Computed values

HSE06 ΔSCF on r2SCAN+rVV10 geometries run on α-cristobalite SiO2(101) with 4.9 Q³ silanols/nm², surface O atom (bonded to Si, and to Zr of the adsorbate; 0.2 Å below the adsorbate-free surface's top heavy atom) beside the adsorbed product of the step O-H* + ZrCp(NMe2)3 → O-Zr(C5H5)(NMe2)2* + HNMe2, adsorbed at an areal density of 0.61/nm² (remark: its lab check passed, but had no case like this; the product may have lower forms) finished: EB(O 1s) (adsorbate-free surface E_vac = 0, calibrated to one experimental line) = 536.36 eV, O 1s chemical shift referenced to the substrate's own O 1s line = -1.60 eV